OsAl [Pm-3m], vacancy-mediated Cu diffusion, substituting for Os, as a complex with a vacant Os site by optB86b-vdW on r2SCAN geometries (remark: the same calculation in r2SCAN missed its lab check; an upper bound) => Q at fixed vacancy concentration 2.71 eV
the reaction Al(CH3)3Cl* + NiCl* → Al(CH3)2Cl* + Ni(CH3)Cl* on Ni(111) by r2SCAN+rVV10//rev-vdW-DF2 (remark: the same calculation in rev-vdW-DF2 missed its lab check; a bond is so stretched that an adsorbate may be little more than its pieces; the path may rise further; the path may not begin at the reactant's pose; only an estimate, as no saddle converged; the top lies below the separated reactants or products) => activation energy Ea (reference: reactants adsorbed separately) -0.01 eV
amorphous In-Zn-O with In:Zn = 1:3, O atom (bonded to 4 Zn; 3.47 Å from the defect) at interstitial H (charge -1; as H on metal; nearest metals Zn at 1.6 Å, Zn at 1.7 Å, Zn at 2.8 Å, Zn at 3.1 Å and Zn at 3.2 Å) by r2SCAN (remark: such values missed their lab check; a learned potential made the glass; usually not the lowest form at this charge; includes a lasting rearrangement of the glass) => NQCC C_Q for ¹⁷O -2.26 MHz, electric field gradient asymmetry parameter 0.24
bare Ru(0001), band of the Si-H stretch of SiH bonded to three Ru (one mode per cell) at the reacting site after the step SiH3(NiPr2) → SiH3* + NiPr2*, 1.0 nm² cell by PBEsol (remark: such values missed their lab check in r2SCAN+rVV10; the product may have lower forms) => harmonic vibrational frequency 2102 cm⁻¹
silicon, substitutional Au impurity next to a substitutional Bi impurity, total spin moment of 3 μB in the +1 charge state and 2 μB in the 0 charge state, with a metastable structure in the 0 charge state by HSE06 (remark: the spin is unsure; such values missed their lab check) => full width at half maximum of the emission band at 0 K for electron capture at charge +1 0.08 eV, full width at half maximum of the emission band at 0 K for hole capture at charge 0 0.08 eV
monoclinic zirconium dioxide [P21/c], C replacing O next to Cl replacing O, charge -2, spin 1/2, on the O site with 4 Zr at a mean 2.21 Å and the O site with 3 Zr at a mean 2.09 Å, about C1 symmetry, nucleus: O with 4 Zr at 2.15 to 2.28 Å, 3.75 Å from the atom with the most spin by HSE06 => ¹⁷O HFC principal value Aii (lowest in magnitude) 1.66 MHz, principal component of A(¹⁷O) with the second-largest magnitude 1.84 MHz, largest-magnitude principal value of the ¹⁷O hyperfine tensor -5.56 MHz, core contribution to the ¹⁷O Fermi contact term 1.54 MHz
amorphous multicomponent oxide with In, Ga and Zn cations in a mole ratio of 1:4:1, O atom (bonded to 1 In and 2 Ga; 2.73 Å from the defect) at interstitial H (charge +1; as a hydroxyl; nearest metals Ga at 2.3 Å, In at 2.5 Å, In at 2.5 Å, Ga at 2.6 Å and Ga at 2.8 Å) by r2SCAN (remark: such values missed their lab check; a learned potential made the glass) => NQCC C_Q for ¹⁷O 6.65 MHz, electric field gradient asymmetry parameter 0.25
Si–Ge bond cleavage in SiH(GeH3)2-GeH3 (SiGe cluster model) by OH⁻ and N(CH3)4⁺ in aqueous solution, with 3 extra water molecules treated explicitly, 1 mol L⁻¹ preassembled etchant, via an associative pathway by ωB97M-V/C-PCM//B3LYP-D4 (remark: this method missed its lab check; the change with temperature is unreliable; ωB97M-V's barriers for Ge and SiGe are far above those from measured etch rates) => log10 of the reaction rate per bond in 1/s from the Eyring equation at 80 °C with the preassociated etchant complex at 1 M 5.1
amorphous Ga-Zn-O with Ga:Zn = 2:1, O atom (bonded to 2 Ga and 1 Zn; 3.74 Å from the defect) at interstitial H (charge +1; as a hydroxyl; nearest metals Ga at 2.4 Å, Ga at 2.4 Å, Ga at 2.6 Å, Ga at 2.9 Å and Ga at 2.9 Å) by r2SCAN (remark: such values missed their lab check; a learned potential made the glass; includes a lasting rearrangement of the glass) => NQCC C_Q for ¹⁷O 4.22 MHz, electric field gradient asymmetry parameter 0.77
amorphous HfO2 with 6.7 F per nm², surface Hf atom (bonded to 6 O, and to Cl of the adsorbate; 3.5 Å below the adsorbate-free surface's top heavy atom) beside reacted Si2Cl6 (split into Cl5FSi2 (with F from the slab, on Hf) and Cl (on Hf)), coverage 0.84 per nm² by r2SCAN ΔSCF on r2SCAN+rVV10 geometries (remark: its lab check passed, but had no case like this; one small patch, and a learned potential made the glass; the surface is metastable, as it has a lower form; its calibration, in a metal, may not carry over; other products may be lower; less sure for a transition metal in a compound) => Hf 4f7/2 BE (vs. E_vac of the adsorbate-free surface, one-point calibration to experiment) 22.25 eV
(100) face of TiN with no adsorbed species, one impact of a neutral 50 eV Ar atom, incident along the normal, aimed at a point 0.1 Å from the highest Ti atom, on a line that passes 0.10 Å from Ti 0.2 Å below the top and 0.10 Å from N 2.2 Å below the top, slab at 0 K by r2SCAN (remark: not checked against measurements; one trajectory, not a mean) => residual energy change ΔE (relaxed slab and departed species at rest minus unperturbed slab and free projectile) 11.82 eV
amorphous Ga-Zn oxide (Ga:Zn = 5:1), O atom (neighbours Ga at 1.85 Å (which has 4 O), Ga at 1.94 Å (4 O), Ga at 2.05 Å (5 O); H at 2.25 Å; 2.25 Å from the defect) at interstitial H (charge -1; as H on metal; nearest metals Zn at 1.6 Å, Ga at 1.8 Å, Ga at 2.7 Å, Ga at 2.8 Å and Ga at 2.8 Å) by LAK ΔSCF on r2SCAN geometries (remark: not checked against measurements; a learned potential made the glass; usually not the lowest form at this charge; without the cell's charged background, about 0.2 eV higher per unit of positive charge) => O 1s chemical shift in binding energy, referenced to the average of all O sites in the defect-free film -0.52 eV
V_O near the GeO2/Ge(110) interface, 0.6 Å from interface 1 in a-GeO2, coordinated by 2 Ge by r2SCAN (remark: one site in one model; shallow levels aren't counted) => most stable charge state over the full Ge bandgap 0.00 e
regular As-As bond near the Al2O3/As-terminated GaAs(001) interface, 1.5 Å into the GaAs from interface 2, the lower As-terminated (001) face of GaAs against Al2O3, total charge 0, reaction: among the atoms of As-As + H2, a step that breaks As-As, As-H, As-H, O-Al and Al-H and forms As-H, As-H and As-H by r2SCAN (remark: one path at one site in one model; not checked against measurements) => energy change of the reaction (products minus reactants) -0.32 eV
amorphous In-Zn-O with In:Zn = 1:2, Zn atom (bonded to 4 O; 3.75 Å from the defect) at an O vacancy holding one H (charge +1; as H on metal; the missing O was bonded to 3 In and 2 Zn; nearest metals Zn at 1.9 Å, In at 2.1 Å, In at 2.5 Å, In at 2.7 Å and Zn at 2.7 Å) by r2SCAN (remark: such values missed their lab check; a learned potential made the glass) => electric quadrupole interaction constant C_Q(⁶⁷Zn) 23.0 MHz, electric field gradient asymmetry parameter 0.39
antipolar orthorhombic Pbca Hf0.5Zr0.5O2 with a strontium cation fraction of 3.12% and a compensating oxygen-vacancy concentration of 1.56% of O sites, epitaxial constraint: polar phase (111), biaxial strain -2%, orientation of lowest energy for this phase, 1 SQS, Zr16Hf15SrO63 by r2SCAN+rVV10 (remark: not checked against measurements) => energy difference from the polar Pca2_1 film, E − E_film(Pca2_1) -25.3 meV per formula unit
theta-aluminum oxide, oxygen divacancy, charge -1, spin 1/2, on the O site with 3 Al at a mean 1.83 Å and the O site with 3 Al at a mean 1.79 Å, about C1 symmetry, nucleus: Al with 3 O at 1.80 to 1.91 Å, 2.97 Å from the atom with the most spin by HSE06 (remark: the isotropic part lacks core polarization) => ²⁷Al Fermi contact coupling A_iso 166 MHz, axial part b of the aluminum-27 hyperfine interaction (A∥ = A_iso + 2b) 10.5 MHz
bare GaN(10-10), surface Ga atom (bonded to 4 N, and to Al of the adsorbate; 1.1 Å below the adsorbate-free surface's top heavy atom) beside reacted AlCl3 (split into AlCl2 (on Ga and N) and Cl (on Ga)), coverage 1.01 per nm² by r2SCAN ΔSCF on r2SCAN+rVV10 geometries (remark: its lab check passed, but had no case like this; other products may be lower) => ΔBE(Ga 2p3/2) vs. the substrate peak 0.23 eV, ΔBE_initial(Ga 2p3/2) vs. substrate peak 0.24 eV, final-state contribution to the Ga 2p3/2 core-level shift relative to the substrate peak -0.01 eV
a single Zn adatom at an A step (with a square microfacet) of Au(111) by transition-state theory on RPBE with r2SCAN+rVV10's prefactor (remark: the same calculation in r2SCAN+rVV10 missed its lab check on barriers) => adatom jump rate per path on the terrace at 25 °C 6.2e+10 s⁻¹
BiSbTe3 [P2/m], La replacing Sb, ordered phase of the alloy by DD-RSH-CAM (remark: this method missed its lab check) => only stable charge state q 0.00 e
the gas-phase abstraction Cu(Me-amd) + Cl → Cu(CH3NC(CH2)NCH3) + HCl, Me-amd: N,N'-dimethylacetamidinate by PBE0-D3(BJ)//ωB97X-D3(BJ) (remark: the same calculation in ωB97M-V missed its lab check on transition metals' reaction enthalpies) => molar reaction enthalpy ΔrH at T = 298 K -34.2 kJ/mol
oxygen-deficient In-doped rutile TiO2 (2 Ti-site In and 1 O vacancy in 16 f.u.), lowest-energy config. found, stress = 0, SG P1, ideal rutile axes, a ≤ b by LDA (remark: not checked against measurements; the rutile cell can't hold a distortion that may lower it; undoped rutile TiO2 comes out much too soft; includes local shifts around the defects) => average polar displacement of Ti along a 0.033 Å, mean Ti polar displacement along the b axis 0.038 Å, mean Ti polar displacement along the c axis 0.005 Å, formal-charge ionic polarization 8.2 μC cm⁻²
the reaction Ta(CH3)3Cl2* → Ta(CH3)3Cl* + Cl* on Si-terminated TaSi2(10-12) precovered with 6.5 CH3 per nm², 1.53 nm² cell by harmonic transition-state theory on RPBE//rev-vdW-DF2 (remark: the surface itself rearranges; the saddle has no imaginary mode on a rigid slab; the layer rearranges into a higher form than its reference, and a lower one may exist; may be too fast, as any rise to the separated fragments isn't counted; the reactant is unbound in this method, so this means little) => log10 kf(200 °C) in s⁻¹ -36.3, log10 kf(300 °C) in s⁻¹ -28.6, log10 kf(400 °C) in s⁻¹ -23.2
A-lanthana, Si replacing La next to a vacancy on the O sublattice, charge +2, spin 1/2, on the O site with 6 La at a mean 2.73 Å, about Cs symmetry, nucleus: La with 6 O at 2.32 to 2.70 Å, 4.14 Å from the atom with the most spin, mean of 2 alike by DD-PBE0 on HSE06 geometries (remark: the isotropic part lacks core polarization) => isotropic HFCC for lanthanum-139 109 MHz, anisotropic HF constant b of ¹³⁹La (defined by A∥ = a + 2b) 15.9 MHz
gas-phase ion-pair formation e⁻ + Pt(OH)(hfac) → Pt(OH)⁺ + hfac⁻ + e⁻, hfac: hexafluoroacetylacetonato by ωB97M-V//ωB97X-D3(BJ) (remark: not checked against measurements) => thermochemical reaction threshold ΔE(0 K) 8.60 eV
aluminum nitride, W replacing Al, M_tot = 1 μ_B at q = +2, M_tot = 2 μ_B at q = +1 by r2SCAN (remark: from an extrapolated curve; such barriers missed their lab check, and real ones can be far lower) => Eb,p (classical, CC diagram, q = +1 before capture) 0.38 eV
antipolar orthorhombic (Pbca) ZrO2 with Eu on 12.5% of the cation sites and compensating vacancies on 3.12% of the O sites, stress-free, one quasi-random Zr28Eu4O62 cell by r2SCAN+rVV10 (remark: not checked against measurements; 4f levels left out) => computed bandgap energy (counting any defect levels) 4.1 eV
gaseous PtBr3, name: platinum tribromide by binary-encounter-Bethe (BEB) theory on G0W0 levels//ωB97X-D3(BJ) (remark: not checked against measurements) => σ_max (total electron-impact ionization) 19.0 Å², E(σ_max) for electron-impact ionization 64 eV
amorphous multicomponent oxide with In, Ga and Zn cations in a mole ratio of 5:1:3, In atom (with a share of the trapped electrons; neighbours O at 2.20, 2.22, 2.23 and 2.25 Å; nearest metal In at 2.91 Å; 1.82 Å from the defect) at an O vacancy with one H 2.5 Å away (charge -1; as H on metal; the missing O was bonded to 2 In, 1 Ga and 1 Zn; the metals nearest to the vacant site are In at 1.8 Å, In at 1.9 Å, In at 2.7 Å, In at 3.3 Å and Ga at 3.6 Å) by LAK ΔSCF on r2SCAN geometries (remark: not checked against measurements; a learned potential made the glass; it may ionize in a larger cell; metals trap two of the electrons, and in HSE06 such forms are almost never as stable as charge +1; without the cell's charged background, about 0.2 eV higher per unit of positive charge) => In 3d chemical shift in binding energy, referenced to the average of all In sites in the defect-free film -0.30 eV
extra O atom at an interstitial site near the amorphous HfO2/amorphous InGaZnO4 interface, 1.1 Å from interface 1 inside amorphous InGaZnO4, coordinated by 1 Hf + 1 O + 1 Zn in the +2 charge state and by 2 In + 1 Zn in the -2 state by HSE06 (remark: one site in one model; includes a wider rearrangement of the stack; the defect moves or rebonds away from this site; not converged with the cell's size; this method missed its lab check; includes rebonding) => 1D configuration coordinate offset ΔQ, charge states +2/-1 42.7 amu^½ Å
O vacancy with added NH near the interface of orthorhombic Hf0.5Zr0.5O2(100) on amorphous SiO2, within orthorhombic-phase Hf0.5Zr0.5O2 at a distance of 0.3 Å from interface 1 by HISS (remark: one site in one model; a metastable level in HSE06; the passivant doesn't stay bonded at the defect; the defect moves or rebonds away from this site; includes a wider rearrangement of the stack; its depth differs with its charge; the same calculation in HSE06 missed its lab check) => trap level Et(+4/+3) referenced to EV of orthorhombic Hf0.5Zr0.5O2 2.53 eV
tetragonal rutile tin dioxide, Nb replacing Sn next to a vacancy on the Sn sublattice, charge -2, spin 1/2, about C1 symmetry, nucleus: Sn with 6 O at 1.93 to 2.12 Å, 2.1 Å from the atom with the most spin by r2SCAN on HSE06 geometries (remark: the isotropic part lacks core polarization) => Fermi contact term of the ¹¹⁹Sn hyperfine interaction 172 MHz, axial component b of the tin-119 hyperfine tensor (A∥ = A_iso + 2b) 6.03 MHz